NpRaO$_3$ (Imma); r²SCAN; m$_h$* along b: 11 m_e; m$_h$* (∥ c): 11 m_e; m$_h$* along a: 12 m_e
Al$_2$Sr$_5$As$_6$ (Pbam); r2SCAN+rVV10; electric field gradient V$_{zz}$ at Al: 2.26 ×10²¹ V/m²; η$_Q$(Al): 0.00; modulus of the aluminum nuclear quadrupole coupling e²Qq/h: 8.00 MHz; position of the highest-frequency peak in the aluminum NQR spectrum: 2.40 MHz